Simulation summary

* GaAs (space group F-43m), Mn on Ga's site at the As core of the 30° Shockley partial, Burgers vector 1/6⟨112⟩, line along ⟨110⟩, glide plane (111), core structure: glide set, with its core atoms paired along the line, one defect per 16.0 Å of line: HSE06 on r2SCAN geometries (remark: the same calculation in r2SCAN missed its lab check in Si) segregation energy to the dislocation for charge state 0, sign chosen so that positive means attraction 0.69 eV
* GaN (space group P6_3mc), Fe_Ga at a c-type screw threading dislocation, Burgers vector b = [0001], ξ ∥ [0001], most stable core structure found, defect spacing of 10.4 Å along the dislocation line: dielectric-dependent r2SCAN hybrid on r2SCAN geometries (remark: the same calculation in r2SCAN missed its lab check in Si) dislocation binding energy with the Fermi level at the middle of the band gap, positive if attractive, defect charge 0 in the bulk and +1 at the dislocation core 0.94 eV
* Si (space group Fd-3m), boron interstitial at the extrinsic Frank partial, Burgers vector 1/3⟨111⟩, line along ⟨110⟩, fault plane (111), core structure: 5/7 ring, with every atom fourfold, one defect per 15.4 Å of line: HSE06 on r2SCAN geometries (remark: the same calculation in r2SCAN missed its lab check) defect–dislocation interaction energy, attraction counted as positive, Fermi energy 0.19 eV above the valence band edge 1.91 eV, defect–dislocation interaction energy, attraction counted as positive, Fermi energy 0.8 eV above the valence band edge 2.64 eV
* Cu (space group Fm-3m), substitutional S on the Cu site at the 1/2⟨110⟩ edge dislocation, 1/2⟨110⟩(111) slip system, dislocation line along ⟨112⟩, one defect every 8.7 Å along the dislocation: r2SCAN on PBEsol geometries (remark: this method missed its lab check) defect–dislocation interaction energy, with attraction counted as positive 0.27 eV
* SiC (space group P63mc), Cu on Si's site at the C core of the basal 30° Shockley partial, 4H polytype, Burgers vector 1/3⟨1-100⟩, line along ⟨11-20⟩, glide plane (0001), core structure: glide set, with its core atoms paired along the line, one defect per 12.3 Å of line: dielectric-dependent r2SCAN hybrid on r2SCAN geometries (remark: the same calculation in r2SCAN missed its lab check in Si) segregation energy to the dislocation for charge state -1, sign chosen so that positive means attraction 1.78 eV
* Ir (space group Fm-3m), interstitial O at the 1/2⟨110⟩ edge dislocation, Burgers vector 1/2⟨110⟩, line along ⟨112⟩, glide plane (111), one defect per 9.4 Å of line: DFT-PBEsol (remark: the same calculation in r2SCAN missed its lab check in other metals) defect–dislocation interaction energy, with attraction counted as positive 2.13 eV
* Al (space group Fm-3m), F_i at the pure edge dislocation, b = (1/2)⟨110⟩,, 1/2⟨110⟩(111) slip system, dislocation line along ⟨112⟩, one defect every 9.8 Å along the dislocation: r2SCAN on PBEsol geometries (remark: this method missed its lab check) defect–dislocation interaction energy, with attraction counted as positive 0.77 eV
* Mo (space group Im-3m), Mo vacancy at the 1/2⟨111⟩ 71° mixed dislocation, Burgers vector 1/2⟨111⟩, line along ⟨111⟩, glide plane (110), one defect per 8.1 Å of line: r2SCAN on PBEsol geometries (remark: this method missed its lab check in other metals) defect–dislocation interaction energy, with attraction counted as positive 2.05 eV
* Rh (space group Fm-3m), substitutional Ta on the Rh site at the 1/2⟨110⟩ edge dislocation, 1/2⟨110⟩(111) slip system, dislocation line along ⟨112⟩, one defect every 9.3 Å along the dislocation: DFT-PBEsol (remark: the same calculation in r2SCAN missed its lab check in other metals) defect–dislocation interaction energy, with attraction counted as positive 0.48 eV
* Ta (space group Im-3m), substitutional Rh on the Ta site at the 1/2⟨111⟩ edge dislocation, 1/2⟨111⟩(110) slip system, dislocation line along ⟨112⟩, one defect every 8.0 Å along the dislocation: DFT-PBEsol (remark: the same calculation in r2SCAN missed its lab check) defect–dislocation interaction energy, with attraction counted as positive 0.31 eV
* Ti (space group P6_3/mmc), Os substituting for Ti at an ⟨a⟩-type edge dislocation on the prismatic plane, b = 1/3⟨11-20⟩, line direction [0001], slip plane (1-100), one defect per 9.2 Å of dislocation line: RPBE on PBEsol geometries (remark: the same calculation in r2SCAN missed its lab check in other metals) defect–dislocation interaction energy, with attraction counted as positive 1.05 eV
* InP (space group F-43m), H interstitial at the P-core 90° Shockley partial dislocation, Burgers vector 1/6⟨112⟩, line along ⟨110⟩, glide plane (111), core structure: glide set, with the double-period reconstruction, one defect per 16.7 Å of line: HSE06 on r2SCAN geometries (remark: the same calculation in r2SCAN missed its lab check in Si; includes the potential of a charged line, which depends on the cell) defect–dislocation interaction energy, attraction counted as positive, Fermi energy 0.55 eV above the valence band edge 0.31 eV, defect–dislocation interaction energy, attraction counted as positive, Fermi energy 1.35 eV above the valence band edge 1.84 eV
* W (space group Im-3m), B interstitial at the 1/2⟨111⟩ 71° mixed dislocation, 1/2⟨111⟩(110) slip system, dislocation line along ⟨111⟩, one defect every 8.2 Å along the dislocation: DFT-PBEsol (remark: the same calculation in r2SCAN missed its lab check) defect–dislocation interaction energy, with attraction counted as positive 2.90 eV